PBEsol ΔSCF on r2SCAN+rVV10 geometries predicts that a surface O atom (bonded to Si, and to Zr of the adsorbate; accepting an H bond from O; 0.3 Å above the adsorbate-free surface's top heavy atom) beside reacted Zr(NEtMe)4 (turned into C12H33N4Zr (with H from the slab, on O)) on α-quartz SiO2(0001) with 9.7 geminal silanols per nm² (coverage 0.70 per nm²) (remark: its lab check passed, but had no case like this; other products may be lower) has an O 1s BE (vs. E_vac of the adsorbate-free surface, one-point calibration to experiment) of 536.13 eV and an O 1s core-level shift with respect to the substrate line of -1.85 eV.
r2SCAN ΔSCF on r2SCAN+rVV10 geometries gives a surface O atom (bonded to 3 Hf, and to Mg of the adsorbate; 1.2 Å below the adsorbate-free surface's top heavy atom) beside intact adsorbed MgCp2 on hydroxylated monoclinic HfO2(-111), with 2.3 terminal OH and 2.3 bridging OH per nm² (coverage 0.76 per nm²) (remark: its lab check passed, but had no case like this; partly dissociated, with a bond stretched by over 18%) an O 1s BE (vs. E_vac of the adsorbate-free surface, one-point calibration to experiment) of 534.97 eV, an O 1s core-level shift with respect to the substrate line of -0.23 eV, an O 1s XPS shift due to initial-state effects, measured from the substrate's own peak of -0.26 eV and a final-state term of ΔE_B(O 1s) relative to the substrate peak of 0.03 eV.